r2SCAN shifted to the HSE06 gap predicts that pucherite (bismuth vanadate) has a n∞ of 2.36, a high-frequency dielectric constant of 5.57, a n(589 nm) of 2.47, a Δn (long-wavelength limit) of 0.050, a birefringence (λ = 589 nm) of 0.070 and an Abbe number of 17. In experiments on it, the refractive index is 2.5 (pucherite, orthorhombic, at 671 nm, middle principal value, lithium line).